Computed values

Cr2MoGe6 (space group C222), neutral Vac_Ge defect (next to 2 Cr, 5 Ge and 3 Mo), 36-atom host supercell | GGA-PBE (remark: doubtful: the moment doesn't fit the electron count, so bands are partly filled on this k-mesh) | net spin magnetic moment per cell 3.852 μB | largest single-site spin moment (m_max) 0.940 μB